We ran HSE on a pair made of O incorporated on the N sublattice and Ti incorporated on the Al sublattice in aluminum nitride (charge +1, spin 1/2, about Cs symmetry, nucleus: Al with 4 N at 1.88 to 1.89 Å, 3.23 Å from the atom with the most spin) (remark: the isotropic part lacks core polarization) and found that its isotropic component of the aluminum-27 hyperfine interaction is 18.7 MHz and its ²⁷Al anisotropic hyperfine constant b (A∥ = a + 2b) is 1.39 MHz.

When a pair made of Cl incorporated on the O sublattice and Ge incorporated on the Al sublattice in corundum (aluminium oxide) (charge -1, spin 1/2, about C1 symmetry, nucleus: Al with 5 O at 1.80 to 1.99 Å and 1 Cl at 2.12 Å, 4.4 Å from the atom with the most spin) is calculated with DD-PBE0 on HSE06 geometries (remark: the isotropic part lacks core polarization), the isotropic component of the aluminum-27 hyperfine interaction is 14.7 MHz and the ²⁷Al anisotropic hyperfine constant b (A∥ = a + 2b) is 1.11 MHz.